S on As's site with added H near the interface of Al2O3 on As-terminated In0.5Ga0.5As(001), 4.0 Å into the In0.5Ga0.5As from interface 1, the upper As-terminated (001) face of In0.5Ga0.5As against Al2O3 | HSE06 (remark: one site in one model; its depth differs with its charge; not checked against measurements) | Eb,H (positive if bound) w.r.t. interstitial H 9.1 Å into In₀.₅Ga₀.₅As at EF = EV(In₀.₅Ga₀.₅As): 0.13 eV